Calculated properties

amorphous In-Ga-Zn oxide (In:Ga:Zn = 5:1:3), 20 O atoms (those within 4 Å of the defect) at an O vacancy with one H 3.7 Å away (charge +1; as H on metal; the missing O was bonded to 3 In and 1 Zn; the metals nearest to the vacant site are Zn at 1.6 Å, In at 2.1 Å, In at 2.6 Å, Zn at 3.0 Å and In at 3.0 Å) by r²SCAN (remark: not checked against measurements; a learned potential made the glass; without the cell's charged background, about 0.2 eV higher per unit of positive charge) → mean O 1s binding energy shift in the initial-state approximation, relative to the same atoms without the defect 0.03 eV